wolframite-type nickel(II) tungstate, (110) surface plane, 7.1 Å film by LDA+U (remark: not the ground state) → net magnetization 0.33 μB per atom
UWC2 (space group Pnma, no. 62) by PET-OMat-S (machine-learned potential) → average volume per atom 12.6 A^3/atom